Simulation summary

Q: What does PBE give for ordered W0.5Mo0.5Al5 (P312)?
A: The DOS near EF (about ±0.4 eV) is 0.188 states/eV per atom.

Task: estimate the WC result for In replacing W (site 2 of 2) in WSiC2 (P3m1) (12.5% In).
Answer: DOS near EF (about ±0.4 eV) 0.361 states/eV per atom

Task: estimate the PBEsol result for a neutral Si-site vacancy (site 1 of 4) in Pt3PdSi4 (Pm) (32-atom cell).
Answer: DOS near EF (about ±0.4 eV) 0.237 states/eV per atom

Q: What does PBEsol give for ordered Mo0.25W0.75GeSi (I4mm)?
A: The DOS near EF (about ±0.4 eV) is 0.186 states/eV per atom.

Q: What does PBE give for Cl substituting for C (next to 1 Nb, 4 Ta and 1 Ti) in Ta2Nb3TiC6 (Pm) (16.7% Cl)?
A: The DOS near EF (about ±0.4 eV) is 0.433 states/eV per atom.

Task: estimate the PBE result for ZrTi2H3 (Ama2).
Answer: DOS near EF (about ±0.4 eV) 0.652 states/eV per atom

Task: estimate the LDA result for Nb substituting for W in WVSe4 (P-6m2) (1 in 4).
Answer: DOS near EF (about ±0.4 eV) 0.498 states/eV per atom, spin polarization around the Fermi energy -11.10 %, net spin magnetization integrated over the cell 2.747 μB and largest atomic spin magnetic moment 0.643 μB

Q: What does PBE give for a hcp Zn(10-11) slab (P63/mmc) (8.3 Å film)?
A: The DOS near EF (about ±0.4 eV) is 0.278 states/eV per atom.

Q: What does optB88-vdW give for SnPtTe4 (P2/m)?
A: The DOS near EF (about ±0.4 eV) is 0.391 states/eV per atom.

Q: What does PBEsol give for InGa3P2Sb2 (Cm)?
A: The DOS near EF (about ±0.4 eV) is 0.045 states/eV per atom and the energy of mixing ΔE_mix (reference states: In2PSb and Ga2PSb, both in space group R3m) is -0.407 meV atom⁻¹.

Q: What does r2SCAN give for PtCuAl4 (I422)?
A: The DOS near EF (about ±0.4 eV) is 0.338 states/eV per atom.

Q: What does PBEsol give for In replacing Zn in C15 ZrZn2 (Fd-3m) (1 in 16) (remark: doubtful)?
A: The DOS near EF (about ±0.4 eV) is 0.918 states/eV per atom.

Task: estimate the LDA result for a neutral Si-site vacancy (next to 2 Si and 6 Zr) in ZrSi2 (Cmcm) (30-atom cell).
Answer: DOS near EF (about ±0.4 eV) 0.263 states/eV per atom

Q: What does AM05 give for TiVSi4 (F222)?
A: The DOS near EF (about ±0.4 eV) is 0.350 states/eV per atom.

Q: What does WC give for CoNiSi4 (R-3m)?
A: The DOS near EF (about ±0.4 eV) is 0.187 states/eV per atom.

Q: What does LDA give for Mo replacing Ta in Ta3CN2 (R32) (1 in 12)?
A: The DOS near EF (about ±0.4 eV) is 0.385 states/eV per atom.